First-principles data

Within r2SCAN meta-GGA, Nb2O7Tl4 (P-3m1, No. 164) is found to have an electron DOS mass of 0.76 m0, a m*e along the lightest axis of 0.43 m0, an effective electron mass mn* in the direction of largest mass of 0.63 m0, a CB to CB+1 separation ΔE at the CBM k-point of 1.15 eV, a hole density-of-states effective mass of 0.72 m0 and a minimum eigenvalue of the hole effective-mass tensor of 0.65 m0.
Within r²SCAN+rVV10, Cl3K2Tl (P4/mmm, No. 123) is found to have a lowest Γ-point optical vibrational wavenumber of 26 cm-1 and a max. Gamma-point phonon frequency (incl. LO/TO splitting) of 206 cm-1.
Within r²SCAN+rVV10, TlNbF6 (R-3) is found to have a density of 5.54 g cm⁻³, a formation energy ΔEcp relative to the most competing phases of -47 meV atom⁻¹ and an E_coh per atom of 4.92 eV atom⁻¹.
LaLiS4Si (Ama2, No. 40) was studied in r²SCAN+rVV10, where its cell volume per atom equals 21.7 Å3/atom.
Within r2SCAN meta-GGA, CsNb3S6 (P1, No. 1) is found to have a magnetic moment of 0.01 μB per atom.
Within r²SCAN+rVV10, CsHgAs (P63/mmc) is found to have a density of 6.60 g cm⁻³, a formation energy ΔEcp relative to the most competing phases of -15 meV atom⁻¹, an E_coh per atom of 1.99 eV atom⁻¹ and a density of states at the Fermi level of 0.03 per eV per atom.
Within r2SCAN meta-GGA, O6PbSrTe2 (P1, No. 1) is found to have a magnetic moment of 0.00 μB per atom.
N3OTi4 (R-3m, No. 166) was studied in r2SCAN meta-GGA, where its cell volume per atom equals 9.6 Å3/atom.